{"formula": "Nb4Mo2Si3Ge", "sg": "Imma", "xc": "HSE06", "remark": "doubtful: it includes the strain energy of another functional's geometry", "energy relative to the Amm2 order [meV/atom]": 2.282}
{"formula": "Ti4Ir2Si3Ge", "sg": "Immm", "xc": "HSE06", "remark": "doubtful: it includes the strain energy of another functional's geometry", "energy relative to the Amm2 order [meV/atom]": -1.465}
{"formula": "Cd₂Hg₂SeTe₃", "sg": "#1", "xc": "LDA", "remark": "doubtful: it includes the strain energy of another functional's geometry", "energy relative to the Amm2 order [meV/atom]": 2.656}
{"formula": "CaY₂Au₂AgIn₃", "sg": "#44", "xc": "r²SCAN+rVV10+SOC", "remark": "doubtful: it includes the strain energy of another functional's geometry", "energy relative to the Amm2 order [meV/atom]": -2.620}
{"formula": "GaAlB₂As₄", "sg": "#1", "xc": "PBEsol+D3(BJ)", "remark": "doubtful: it includes the strain energy of another functional's geometry", "energy relative to the Amm2 order [meV/atom]": 23.52}
{"formula": "GeSn₃TeSe₃", "sg": "#74", "case": "Imma order with 42% unlike pairs", "xc": "HSE06", "remark": "doubtful: it includes the strain energy of another functional's geometry", "energy relative to the Amm2 order [meV/atom]": 32.19}
{"formula": "Zr2IClBr4", "sg": "Cm", "case": "Cm order with 67% unlike pairs", "xc": "rMS-RPBEl", "remark": "doubtful: it includes the strain energy of another functional's geometry", "energy relative to the Amm2 order [meV/atom]": -1.122}
{"formula": "CdPb₃SSe₃", "sg": "#38", "case": "Pm order", "xc": "PBEsol", "energy relative to the Amm2 order [meV/atom]": -8.647}